Calculated properties

amorphous HfO2 with 6.7 OH per nm², reaction O-H* + HfCpCl3 → O-HfCl3* + CpH (HfCpCl3 = trichloro(cyclopentadienyl)hafnium) at a full inhibitor layer of bis(dimethylamino)dimethylsilane (bound by SiMe2(NMe2)2 + H* → SiC4H12N* + C2H7N; 1.7 per nm²), 1.19 nm² cell | r²SCAN+rVV10 (remark: one patch of a glass that a learned potential made) | Bader atomic charge of the O atom taking part in the reaction, at the transition state -1.26 e | Bader atomic charge of the H atom taking part in the reaction, at the transition state 0.30 e | Bader atomic charge of the Hf atom taking part in the reaction, at the transition state 2.47 e | Bader atomic charge of the C atom taking part in the reaction, at the transition state -0.26 e
amorphous SiO2 with 4.1 × 10¹⁴ F atoms/cm², etch step (*O)SiF3 + HF(g) → *OH + SiF4(g) (HF breaking the last Si-O back bond; once the site has reacted with 1 HF), Si site with initial Si-F bond lengths of 1.56, 1.57 and 1.57 Å and Si-O of 1.61 Å, cleavage of the 1.61 Å bond, 1.45 nm² surface cell | r²SCAN+rVV10 (remark: one patch of a glass that a learned potential made; one site of one small amorphous model; the surface is metastable, as it has a lower form; charges from the smooth valence density) | atoms-in-molecules charge on the reacting oxygen atom in the transition structure -1.55 e | atoms-in-molecules charge on the reacting silicon atom in the transition structure 3.29 e | atoms-in-molecules charge on the reacting fluorine atom in the transition structure -0.78 e | atoms-in-molecules charge on the reacting hydrogen atom in the transition structure 0.70 e